Simulation summary

a-SiO2, surface OH number density = 4.1 per nm², etch step (*O)3Si(OH) + HF(g) + HF(g) → (*O)2SiF(OH) + *OH + HF(g) (HF breaking the Si-O back bond, with a second HF as the proton's relay), 1.45 nm² cell, Si site starting with 1.60, 1.63, 1.64 and 1.64 Å bonds to O by ωB97M-V//r2SCAN+rVV10 (remark: r2SCAN+rVV10 missed its lab check on barriers; one patch of a glass that a learned potential made; one site of one small amorphous model; the surface is metastable, as it has a lower form) → activation barrier (from the adsorbed state) 1.09 eV, transition-state energy (relative to the separated reactants) 0.17 eV, reverse barrier (from the adsorbed products) 1.40 eV
4H-SiC in P63mc, vacancy of C next to a vacancy of Si, 4H polytype, charge 0, spin 1, on the hexagonal site of Si and the quasi-cubic site of C, about Cs symmetry, nucleus: Si with 4 C at 1.83 to 1.90 Å, 1.83 Å from the atom with the most spin by PBEsol on HSE06 geometries (remark: the ground state is unsure; the isotropic part lacks core polarization) → isotropic ²⁹Si hyperfine coupling a 7.77 MHz, axial ²⁹Si hyperfine coupling b (A∥ = a + 2b) -0.41 MHz
interstitial O at the Σ7 (321)[-111] symmetric tilt grain boundary in CsCl-type RuAl, 1 solute atom per 1.00 nm² by RPBE (remark: not checked against measurements) → Rice-Wang change in the work of separation per solute atom (negative if embrittling) (solute at its most stable site on either fracture surface) -1.50 eV
the reaction Al(Me-amd)(CH3)* → Al(Me-amd)* + CH3* on Ru(0001), Me-amd: N,N'-dimethylacetamidinate by r2SCAN+rVV10//rev-vdW-DF2 (remark: the same calculation in rev-vdW-DF2 missed its lab check; no saddle, as the path falls straight to the products) → energy of the proposed path's top above the adsorbed reactant 0.45 eV
the reaction SiH4* + F* → SiH3* + HF* on Mo/Si-terminated tetragonal MoSi2(110) by optB88-vdW//rev-vdW-DF2 (remark: not checked against measurements) → reaction energy (each species adsorbed separately) 0.98 eV
the reaction CH2C(CH)NH2* → CH2C(C)NH2* + H* on Mo/N-terminated β-Mo2N(001) by r2SCAN+rVV10//rev-vdW-DF2 (remark: the same calculation in rev-vdW-DF2 missed its lab check; the program warned about an electronic state) → activation barrier from the adsorbed reactant 0.33 eV
amorphous In-Ga-Zn oxide (In:Ga:Zn = 2:3:1), O atom (bonded to 2 In and 2 Ga; 3.81 Å from the defect) at an O vacancy holding one H (charge -1; as H on metal; the missing O was bonded to 2 In and 1 Ga; nearest metals Ga at 1.8 Å, In at 2.2 Å, In at 2.2 Å, Ga at 3.4 Å and In at 3.5 Å) by r2SCAN meta-GGA (remark: such values missed their lab check; a learned potential made the glass; it may ionize in a larger cell; metals trap two of the electrons, and in HSE06 such forms are almost never as stable as charge +1; includes a lasting rearrangement of the glass; the sign means little, as η is near 1) → quadrupole coupling C_Q of ¹⁷O 2.35 MHz, field-gradient asymmetry η 0.90
non-crystalline InGaZnO4 carrying 6.9 OH per nm² of surface, C atom (bonded to H and 2 O) of intact adsorbed HCOOH, adsorbate coverage of 0.86 per nm² by r2SCAN+rVV10 (remark: one small patch, and a learned potential made the glass; the surface is metastable, as it has a lower form) → bond length C-H 1.10 Å, shortest bond length C-O 1.24 Å, longest bond length C-O 1.28 Å, height above the adsorbate-free surface's top heavy atom 0.1 Å
Mo in Im-3m, Ru migration by the vacancy mechanism, on Mo's site, paired with a vacancy of Mo by optB86b-vdW on r2SCAN geometries (remark: the same calculation in r2SCAN missed its lab check on differences between solutes) → activation energy of diffusion with equilibrium vacancies 3.61 eV, activation energy of diffusion at a fixed vacancy concentration 0.72 eV
SiH2F2(a) → SiHF2(a) + H(a) on the W(110) facet by harmonic transition-state theory on optB88-vdW//rev-vdW-DF2 (remark: the same calculation in rev-vdW-DF2 missed its lab check on barriers; it probably has a faster way to split) → log10 of the forward rate constant in s⁻¹ (200 °C) 12.3, log10 of the forward rate constant in s⁻¹ (300 °C) 12.4, log10 of the forward rate constant in s⁻¹ (400 °C) 12.5, log10 of the backward rate constant in s⁻¹ (300 °C, per site at unit coverages) 11.0, log10 of the reaction probability per collision from the gas (300 °C) 0.0
Pt2Si (diplatinum silicide) in I4/mmm, tetragonal, off-stoichiometric, +0.2 at.% Si by r2SCAN + transition-state theory with r2SCAN vibrations (remark: this method missed its lab check on diffusion in compounds; a lower path may exist) → Arrhenius activation energy at 300 °C of the net-transport (not tracer) diffusivity of Si (along c) 1.09 eV, log10 of the net-transport (not tracer) diffusivity of Si in cm²/s at 100 °C (along c) -20.0, log10 of the net-transport (not tracer) diffusivity of Si in cm²/s at 300 °C (along c) -14.8, log10 of the net-transport (not tracer) diffusivity of Si in cm²/s at 400 °C (along c) -13.4, prefactor of the net-transport (not tracer) diffusivity of Si (along c) 6e-06 cm²/s, activation volume of the net-transport (not tracer) diffusivity of Si (along c) 0.40 atomic volumes
In2AgNa3 in Fd-3m, cubic, at the r2SCAN equilibrium geometry by HSE06 + Boltzmann transport with a constant mean free path (remark: the same calculation in r2SCAN missed its lab check; may not be converged) → apparent carrier density from the size of the mean Hall coefficient at 295 K 0.921 ×10²² cm⁻³, Hall mobility at 295 K per nm of mean free path 1.96 cm²/(V s)
AlIr in Pm-3m, cubic, suspended (110)-oriented film, 0.64 nm in thickness,, slab of 3 atomic layers, ordered N adlayer (7.9 atoms/nm²) on the top surface by PBEsol + non-self-consistent spin-orbit coupling on rescaled r2SCAN geometries → density of states at the Fermi level (per atom of the conductor) 0.746 states/(eV atom)
a bilayer of α-In2Se3-type Ga2S3 (fourfold side down) on α-In2Se3-type Ga2S3 (fourfold side up) sliding from AcBbA BcCaB to AcBbA CaAbC stacking, sites lettered from the bottom, anions in capitals by DFT-LDA (remark: not checked against measurements) → lattice constant (fixed at the lone layer's) 3.554 Å, change in the electrostatic potential step (vacuum above minus below) 31.3 mV, switchable 2D polarization (half the magnitude of the change in the vertical dipole per area) 0.138 pC/m, peak interlayer shear stress 311 MPa, 2D elastic constant C11 of one layer 113.6 N/m, 2D elastic constant C12 of one layer 42.7 N/m
wurtzite AlN with Yb on 25% of the cation sites, stress-free, one quasi-random Al36Yb12N48 cell, lowest unconstrained path found for polarization reversal in 48 formula units by DFT-LDA (remark: not checked against measurements) → switching barrier 71.3 meV per formula unit
In3AlAs4 in P-43m, Na on Al's site, an ordered alloy by r2SCAN+rVV10 → Bader charge of the Na atom (defect charge 0) 0.81 e, Bader charge of the Na atom (defect charge -2) 0.79 e
MoSSe/MoSSe bilayer (AbA BcB, bottom layer Se-Mo-S, top layer S-Mo-Se, both read upward), sites labeled bottom to top, uppercase for anions, external vertical field D/ε0, upward taken as positive, frozen geometry, potential in the vacuum above minus that below, external linear potential removed by DFT-LDA (remark: not checked against measurements) → electrostatic potential step at -2 V/nm -2267.8 mV, electrostatic potential step at -1 V/nm -1184.4 mV, electrostatic potential step at -0.4 V/nm -534.5 mV, electrostatic potential step at 0 V/nm -101.1 mV, electrostatic potential step at 0.4 V/nm 332.3 mV, electrostatic potential step at 1 V/nm 982.1 mV
the aqueous cleavage of the Si-O bond of Si(OSiH3)2(OH)-OSiH3 (a cluster model of SiO2) by water (helped by HF), 3 further explicit waters, etchant at 1 mol/L, associative path by ωB97M-V/C-PCM//B3LYP-D4 (remark: this method missed its lab check; the change with temperature is unreliable) → log10 of the Eyring rate per bond in s⁻¹ (80 °C, 1 mol/L of etchant) -3.2
AlN (aluminum nitride), V_Al–Y_Al pair, total spin moment of 3 μB in the 0 charge state and 2 μB in the -1 charge state by DD-r2SCAN (remark: the spin is unsure; such values missed their lab check) → emission width at 0 K (electron capture at charge 0) 0.46 eV, emission width at 0 K (hole capture at charge -1) 0.49 eV
Hf(OEt)4 adsorbed on Si(100)-(2×1), with one OH and one H on each dimer, and every OH on the same side of the row, coverage 0.42 per nm², intact by RPBE-D3//r2SCAN+rVV10 (remark: not checked against measurements; partly dissociated, with a bond stretched by over 18%; counts from the monomer, though the vapour can be largely dimers; a bond of the surface opens) → adsorption energy (negative if bound) -1.07 eV
gaseous GeCl2(NHMe2), name: dichloro(dimethylamine)germanium by ωB97X-D3(BJ) → Ge-Cl distance (center to ligand) 2.240 Å, Ge-N distance 2.141 Å, Cl-Ge-Cl angle 97 degrees, Cl-Ge-N angle 89 degrees
an adlayer of SiH on Rh(211), 1.07 nm² cell by optB88-vdW//rev-vdW-DF2 (remark: at best metastable in rev-vdW-DF2) → mean formation energy per adsorbate (16.9 per nm², against SiH4(g) and H2(g)) -0.98 eV
ferroelectric lithium tantalate, Ru_Li by r2SCAN meta-GGA → distance from the Ru atom to its nearest neighbour, O (charge +5) 1.84 Å, displacement of the Ru atom from the lattice site (charge +5) 0.22 Å, distance from the Ru atom to its nearest neighbour, O (charge +4) 1.94 Å, displacement of the Ru atom from the lattice site (charge +4) 0.23 Å, distance from the Ru atom to its nearest neighbour, O (charge +3) 1.97 Å, displacement of the Ru atom from the lattice site (charge +3) 0.27 Å
clean NiAl(110), surface Al atom (bonded to 6 Ni and 2 Al, and to 2 F and N of the adsorbate; 0.4 Å above the adsorbate-free surface's top heavy atom) beside reacted NF3 (split into N (on Al and Ni) and 3 × F (on Al)), adsorbate coverage of 1.08 per nm² by PBEsol ΔSCF on r2SCAN+rVV10 geometries (remark: its lab check passed, but had no case like this; other products may be lower) → core-level Al 2p3/2 binding-energy shift (relative to the substrate's own line) 1.48 eV
splitting of cyclo[CH(SiCl)CHCHCHCH]* into cyclopentadienyl* and SiCl* on CsCl-type RuSi(110) with mixed Ru/Si termination by harmonic transition-state theory on r2SCAN+rVV10//rev-vdW-DF2 (remark: the same calculation in rev-vdW-DF2 missed its lab check on barriers) → log10 of the forward rate constant in s⁻¹ (200 °C) 5.0, log10 of the forward rate constant in s⁻¹ (300 °C) 6.4, log10 of the forward rate constant in s⁻¹ (400 °C) 7.4, log10 of the backward rate constant in s⁻¹ (300 °C, per site at unit coverages) 10.1
monoclinic Hf0.25Zr0.75O2 (P21/c) missing 1.56% of its O atoms, with the resulting vacancies uncompensated, zero pressure, one Zr24Hf8O63 SQS by GGA-PBEsol (remark: not checked against measurements) → shortest edge of the pseudocubic cell 5.118 Å, middle edge of the pseudocubic cell 5.206 Å, longest edge of the pseudocubic cell 5.279 Å
wurtzite cadmium selenide in P63mc, hexagonal, Ti_i by HSE06 hybrid DFT (remark: this charge state isn't settled) → distance from the Ti atom to its nearest neighbour, Se (charge +3) 2.61 Å, distance from the Ti atom to its nearest neighbour, Se (charge +2) 2.84 Å
amorphous Ga-Zn oxide (Ga:Zn = 1:2), O atom (bonded to 1 Ga and 3 Zn at 1.84 to 2.45 Å), defect-free, quenched sample 2 by r2SCAN meta-GGA (remark: such values missed their lab check; a learned potential made the glass) → quadrupole coupling C_Q of ¹⁷O -3.93 MHz, field-gradient asymmetry η 0.09
Ge(100)-(2×1), with one H on each dimer atom, band of the antisymmetric deformation of CH3 bonded to N (the lower in wavenumber of 2 such; 3 modes per cell) at the reacting site after the step Ge-H* + Hf(NEtMe)4 → Ge-Hf(NEtMe)3* + HNEtMe, 1.3 nm² cell by r2SCAN+rVV10 (remark: the product may have lower forms) → harmonic wavenumber (intensity-weighted mean) 1424 cm-1, harmonic wavenumber with D in place of H 1023 cm-1
amorphous phase of In-Ga-Zn-O with 2:1:1 cation stoichiometry, O atom (bonded to 3 In and 1 Zn at 1.93 to 2.34 Å), non-defective cell, melt-quench realization 2 by r2SCAN meta-GGA (remark: such values missed their lab check; a learned potential made the glass) → quadrupole coupling C_Q of ¹⁷O -2.06 MHz, field-gradient asymmetry η 0.58
Ga(NMe2)3 adsorbed on hydroxylated wurtzite ZnO(0001), with 5.6 bridging OH per nm², adsorbed as the whole molecule, 0.92 per square nanometre by HSE06-D3//r2SCAN+rVV10 (remark: not checked against measurements; the slab has an unscreened polarization field; counts from the monomer, though the vapour can be largely dimers; a bond of the surface opens) → adsorption energy (negative if bound) -3.70 eV
SiH3CH3* ⟶ SiH2CH3* + H* at the Si-terminated (011) facet of PtSi (lattice constants b < a < c) by rev-vdW-DF2 (remark: this method missed its lab check) → activation barrier from the adsorbed reactant 0.35 eV, energy of the transition state relative to the gas-phase reactant 0.04 eV